DFT results

crystal & system & theory & remark & TDE for any surviving defect [eV] & displacement threshold T_d for generating any Frenkel pair [eV] \\
\hline
IGZO & PKA on the O sublattice, layered, Ga/Zn-ordered structure, axes b < a < c, bonded to 2 Ga and 2 Zn, 182-atom cell at 0 K, kicked about 3° off [-100], 58° from pointing at a bonded neighbour, on a line that passes 0.5 Å from the Ga atom 3.9 Å ahead & r2SCAN molecular dynamics & this method missed its lab check in oxides; may be off, as a trajectory didn't conserve energy well & 23.7 & 23.7 \\